DFT results

initially clean GaAs(110) after adsorption of 1.5 F atoms per nm², in-plane supercell area: 1.35 nm2 by r2SCAN+rVV10 (remark: a rebuilt layer, which a real surface needn't reach; from a provisional projection) → ⟨ICOHP⟩ of intact Ga–As back bonds, before modification, surface Ga sites taking up 1 added F -5.55 eV, back-bond strength as mean ICOHP after modification, intact Ga–As bonds of surface Ga bonded to 1 added F -5.69 eV